{"compound": "rhombohedral Cr₄Se₃S₃", "space_group": "R3, rhombohedral", "method": "r²SCAN", "square root of the c-axis mean-square displacement (MSD) of Cr at 298 K [angstrom]": 0.076, "rms vibrational amplitude of chromium in a direction perpendicular to c at 298 K [angstrom]": 0.076, "square root of the c-axis mean-square displacement (MSD) of Se at 298 K [angstrom]": 0.083, "rms vibrational amplitude of selenium in a direction perpendicular to c at 298 K [angstrom]": 0.076, "square root of the c-axis mean-square displacement (MSD) of S at 298 K [angstrom]": 0.084, "rms vibrational amplitude of sulfur in a direction perpendicular to c at 298 K [angstrom]": 0.077}
{"compound": "Sr2ZnP2", "space_group": "Cmc21", "method": "r²SCAN+rVV10", "root-mean-square displacement of strontium atoms along a at 298 K [angstrom]": 0.093, "rms displacement u_rms of Sr along [010] at T = 298 K [angstrom]": 0.101, "square root of the c-axis mean-square displacement (MSD) of Sr at 298 K [angstrom]": 0.102, "root-mean-square displacement of zinc atoms along a at 298 K [angstrom]": 0.089, "rms displacement u_rms of Zn along [010] at T = 298 K [angstrom]": 0.130, "square root of the c-axis mean-square displacement (MSD) of Zn at 298 K [angstrom]": 0.132}
{"compound": "Fe3Co4Al", "space_group": "P4/mmm", "method": "r²SCAN", "square root of the c-axis mean-square displacement (MSD) of Fe at 298 K [angstrom]": 0.057, "rms vibrational amplitude of iron in a direction perpendicular to c at 298 K [angstrom]": 0.057, "square root of the c-axis mean-square displacement (MSD) of Co at 298 K [angstrom]": 0.057, "rms vibrational amplitude of cobalt in a direction perpendicular to c at 298 K [angstrom]": 0.058, "square root of the c-axis mean-square displacement (MSD) of Al at 298 K [angstrom]": 0.062, "rms vibrational amplitude of aluminum in a direction perpendicular to c at 298 K [angstrom]": 0.064}
{"compound": "Ca4SiN4", "space_group": "P21/c", "method": "r²SCAN", "root-mean-square displacement of calcium atoms along a at 298 K [angstrom]": 0.089, "rms displacement u_rms of Ca along [010] at T = 298 K [angstrom]": 0.081, "square root of the c-axis mean-square displacement (MSD) of Ca at 298 K [angstrom]": 0.086, "root-mean-square displacement of silicon atoms along a at 298 K [angstrom]": 0.062, "rms displacement u_rms of Si along [010] at T = 298 K [angstrom]": 0.067, "square root of the c-axis mean-square displacement (MSD) of Si at 298 K [angstrom]": 0.068}
{"compound": "orthorhombic Na₄Mn₂O₅", "space_group": "Fddd, orthorhombic", "method": "r²SCAN+U", "root-mean-square displacement of sodium atoms along a at 298 K [angstrom]": 0.096, "rms displacement u_rms of Na along [010] at T = 298 K [angstrom]": 0.098, "square root of the c-axis mean-square displacement (MSD) of Na at 298 K [angstrom]": 0.091, "root-mean-square displacement of manganese atoms along a at 298 K [angstrom]": 0.062, "rms displacement u_rms of Mn along [010] at T = 298 K [angstrom]": 0.069, "square root of the c-axis mean-square displacement (MSD) of Mn at 298 K [angstrom]": 0.063}
{"compound": "AgZn3(CO3)4", "space_group": "C2", "method": "r²SCAN", "root-mean-square displacement of carbon atoms along a at 298 K [angstrom]": 0.080, "rms displacement u_rms of C along [010] at T = 298 K [angstrom]": 0.078, "square root of the c-axis mean-square displacement (MSD) of C at 298 K [angstrom]": 0.077, "root-mean-square displacement of oxygen atoms along a at 298 K [angstrom]": 0.101, "rms displacement u_rms of O along [010] at T = 298 K [angstrom]": 0.092, "square root of the c-axis mean-square displacement (MSD) of O at 298 K [angstrom]": 0.094}
{"compound": "tetragonal Cu₂InBS₄", "space_group": "I-4, tetragonal", "method": "r²SCAN", "square root of the c-axis mean-square displacement (MSD) of S at 298 K [angstrom]": 0.087, "rms vibrational amplitude of sulfur in a direction perpendicular to c at 298 K [angstrom]": 0.085}
{"compound": "orthorhombic Mg₃V₂O₈", "space_group": "Cmce, orthorhombic", "method": "r²SCAN", "root-mean-square displacement of oxygen atoms along a at 298 K [angstrom]": 0.078, "rms displacement u_rms of O along [010] at T = 298 K [angstrom]": 0.079, "square root of the c-axis mean-square displacement (MSD) of O at 298 K [angstrom]": 0.078}
{"compound": "hexagonal Zr₃O", "space_group": "P6₃22, hexagonal", "method": "r²SCAN", "square root of the c-axis mean-square displacement (MSD) of Zr at 298 K [angstrom]": 0.068, "rms vibrational amplitude of zirconium in a direction perpendicular to c at 298 K [angstrom]": 0.068, "square root of the c-axis mean-square displacement (MSD) of O at 298 K [angstrom]": 0.070, "rms vibrational amplitude of oxygen in a direction perpendicular to c at 298 K [angstrom]": 0.073}
{"compound": "zeolite Li-ABW (LiAlSiO₄·H₂O)", "method": "r²SCAN", "root-mean-square displacement of hydrogen atoms along a at 298 K [angstrom]": 0.236, "rms displacement u_rms of H along [010] at T = 298 K [angstrom]": 0.241, "square root of the c-axis mean-square displacement (MSD) of H at 298 K [angstrom]": 0.289, "root-mean-square displacement of silicon atoms along a at 298 K [angstrom]": 0.075, "rms displacement u_rms of Si along [010] at T = 298 K [angstrom]": 0.073, "square root of the c-axis mean-square displacement (MSD) of Si at 298 K [angstrom]": 0.070}
{"compound": "monoclinic LiHo₃Ge₂O₈F₂", "space_group": "C2/c, monoclinic", "method": "r²SCAN", "root-mean-square displacement of fluorine atoms along a at 298 K [angstrom]": 0.096, "rms displacement u_rms of F along [010] at T = 298 K [angstrom]": 0.095, "square root of the c-axis mean-square displacement (MSD) of F at 298 K [angstrom]": 0.113}
{"compound": "monoclinic Na₃GdBr₆", "space_group": "P2₁/c, monoclinic", "method": "r²SCAN+rVV10", "root-mean-square displacement of bromine atoms along a at 298 K [angstrom]": 0.174, "rms displacement u_rms of Br along [010] at T = 298 K [angstrom]": 0.164, "square root of the c-axis mean-square displacement (MSD) of Br at 298 K [angstrom]": 0.181}
{"compound": "hexagonal Y₂AgAuO₄", "space_group": "P-6m2, hexagonal", "method": "r²SCAN", "square root of the c-axis mean-square displacement (MSD) of Ag at 298 K [angstrom]": 0.082, "rms vibrational amplitude of silver in a direction perpendicular to c at 298 K [angstrom]": 0.160, "square root of the c-axis mean-square displacement (MSD) of Y at 298 K [angstrom]": 0.122, "rms vibrational amplitude of yttrium in a direction perpendicular to c at 298 K [angstrom]": 0.070, "square root of the c-axis mean-square displacement (MSD) of Au at 298 K [angstrom]": 0.080, "rms vibrational amplitude of gold in a direction perpendicular to c at 298 K [angstrom]": 0.114}
{"compound": "orthorhombic AuPClF₃", "space_group": "Pnma, orthorhombic", "method": "r²SCAN+rVV10", "root-mean-square displacement of chlorine atoms along a at 298 K [angstrom]": 0.169, "rms displacement u_rms of Cl along [010] at T = 298 K [angstrom]": 0.173, "square root of the c-axis mean-square displacement (MSD) of Cl at 298 K [angstrom]": 0.202, "root-mean-square displacement of fluorine atoms along a at 298 K [angstrom]": 0.187, "rms displacement u_rms of F along [010] at T = 298 K [angstrom]": 0.208, "square root of the c-axis mean-square displacement (MSD) of F at 298 K [angstrom]": 0.180}
{"compound": "AgVOF4", "space_group": "P21/c", "method": "r²SCAN", "root-mean-square displacement of oxygen atoms along a at 298 K [angstrom]": 0.169, "rms displacement u_rms of O along [010] at T = 298 K [angstrom]": 0.171, "square root of the c-axis mean-square displacement (MSD) of O at 298 K [angstrom]": 0.180, "root-mean-square displacement of fluorine atoms along a at 298 K [angstrom]": 0.169, "rms displacement u_rms of F along [010] at T = 298 K [angstrom]": 0.183, "square root of the c-axis mean-square displacement (MSD) of F at 298 K [angstrom]": 0.169}
{"compound": "Ge2Se3", "space_group": "R-3m", "method": "r²SCAN+rVV10", "square root of the c-axis mean-square displacement (MSD) of Ge at 298 K [angstrom]": 0.130, "rms vibrational amplitude of germanium in a direction perpendicular to c at 298 K [angstrom]": 0.101, "square root of the c-axis mean-square displacement (MSD) of Se at 298 K [angstrom]": 0.106, "rms vibrational amplitude of selenium in a direction perpendicular to c at 298 K [angstrom]": 0.096}